DFT results

| Compound | Space group | Case | Theory | Remark | Result |
|---|---|---|---|---|---|
| ordered NbAs0.25P0.75 | No. 43 | - | PBEsol | - | energy relative to the Pmm2 ordering 4.279 meV per atom |
| Bi1 Pb1 Zn2 | No. 6 | - | PET-OMat-S (machine-learned potential) | doubtful | ΔHf 0.12 eV atom⁻¹ |
| Ga5N2As3 | C2 | -3% biaxial strain in the (100) plane, other dimensions held | PET-OMat-S (machine-learned potential) | - | strain energy 22.75 meV per atom; ⟨σ∥⟩ (tension positive) -7.205 GPa |
| Hg2 Mg1 Se4 Zn1 | No. 121 | - | PBE | doubtful: it includes the strain energy of another functional's geometry | energy relative to the Pmm2 ordering 3.623 meV per atom |
| Hf3Mo2CrN6 | P3m1 | - | HSE06 | not the ground state | calculated Eg 0.00 eV |
| Ga2SeS | R3m | at 6 GPa | PBE+D3(BJ) | - | cell length a 3.591 Å; c 21.93 Å; density 5.096 g cm⁻³; mean NN distance 2.371 Å; shortest Ga–neighbor distance in the first coordination shell 2.336 Å; maximum first-shell bond length around gallium 2.415 Å |
| zinc tin diarsenide | No. 122 | at the lattice parameters of ZnSnSb2 | PET-MAD-S 1.6 (machine-learned potential) | - | lowest zone-center optical phonon frequency (negative if imaginary) 72.51 cm^-1 |
| cubic PbTiO3 | Pm-3m | - | RPBE | doubtful | effective mass of electrons 0.67 mₑ |
| Ta2NbC3 | P-3m1 | - | rSCAN | - | average DOS within approximately ±0.2 eV of the Fermi level 0.314 states/eV per atom |
| Hf4Se5Te3 | Cm | Cm order with 50% unlike pairs | RPBE | doubtful: it includes the strain energy of another functional's geometry | ΔHf -1.07 eV atom⁻¹ |
| Al1 B1 N2 | No. 160 | uniaxial strain ε = +0.5% along [0001] | PBEsol | without LO-TO splitting | highest-frequency Γ mode without LO–TO splitting 1012 cm^-1 |
| Sn3ZnO4 | R3m | at 0.5 GPa | rev-vdW-DF2 | - | V/N 16.8 Å3/atom |
| AlCl3 | - | sheet, +3% biaxial strain in its plane | PBE | - | strain energy 11.10 meV per atom; mean normal membrane stress (tension positive) 1.436 N/m |
| Ba2 O9 Sr1 Ti3 | No. 65 | - | SevenNet-l3i5 (machine-learned potential) | - | ΔHf -3.10 eV atom⁻¹ |
| CuAu-ordered Ga0.5Al0.5As | - | (001) in-plane biaxial strain of +1% | PBE | - | cell length a 4.103 Å; c 5.680 Å; density 4.282 g cm⁻³; mean NN distance 2.492 Å; shortest Ga–neighbor distance in the first coordination shell 2.501 Å; maximum first-shell bond length around gallium 2.501 Å |
| Mo2 S5 Se3 W2 | - | 2D sheet, uniaxially strained in-plane by +3.6%, normal to a shortest lattice vector, remaining dimensions unchanged | PBEsol | doubtful | IP 5.33 eV |